First-principles data

compound & space group & system & method & remark & isotropic ³³S hyperfine constant [MHz] & dipolar part T of the ³³S hyperfine tensor (A∥ = A_iso + 2T) [MHz] \\
\hline
alpha-quartz silica & P3₂21, trigonal & Al–S complex (Al_{Si}–S_{O}), charge 0, spin 1/2, about C1 symmetry, nucleus: S with 1 Si at 2.12 Å and 1 Al at 2.33 Å, part of the defect and with the most spin & hybrid DFT (HSE06) & the isotropic part lacks core polarization & 20.7 & 82.5 \\
monoclinic HfO2 & P21/c & S on O's site next to W on Hf's site, charge +1, spin 1/2, on the O site with 4 Hf at a mean 2.20 Å, about C1 symmetry, nucleus: S with 1 W at 2.27 Å and 3 Hf at 2.44 to 2.50 Å, part of the defect, 2.27 Å from the atom with the most spin & r2SCAN on HSE06 geometries & the isotropic part lacks core polarization & -6.30 & 2.77 \\